crystal & space group & functional & shear modulus G [GPa] & E [GPa] & Poisson coefficient & ρ [g cm⁻³] & K [GPa] & universal anisotropy index A^U \\
\hline
Ho$_2$HgO$_4$ & C2/m & r2SCAN & 54.8 & 144 & 0.31 & 9.71 & 125 & 0.57 \\